Calculated properties

1. rhombohedral LuAlH$_{6}$ [R$\bar{3}$m, no. 166]: rev-vdW-DF2 effective mass of electrons 0.28 m0
2. tetragonal zirconium titanate (ZrTiO$_{4}$) [P$\bar{4}$2$_{1}$m, no. 113], +2% uniaxial strain along [001]: r2SCAN+rVV10 (remark: doubtful) effective mass of electrons 5.96 m0
3. monoclinic Si$_{2}$H$_{2}$Cl$_{4}$ [P2$_{1}$/c, no. 14], +1.5% uniaxial strain along [001]: LAK (remark: doubtful) effective mass of electrons 1.83 m0
4. InSiTe$_{3}$, 2D sheet, +1.5% biaxial strain in its plane: r2SCAN effective mass of electrons 0.35 m0
5. rhombohedral Pb$_{7}$STe$_{6}$ [R$\bar{3}$m, no. 166]: r2SCAN (remark: doubtful) effective mass of electrons 0.21 m0
6. delafossite LaCuO$_{2}$ [R$\bar{3}$m, no. 166], -1.6% biaxial strain in the (10-10) plane: HSE06 effective mass of electrons 0.66 m0
7. Mg3P2O8 [Cmce], -1% biaxial strain in the (001) plane: r2SCAN effective mass of electrons 0.45 m0
8. ferrocene (C$_{10}$H$_{10}$Fe) [P2$_{1}$/c, no. 14], at 3 GPa: r2SCAN+D3(BJ) effective mass of electrons 2.84 m0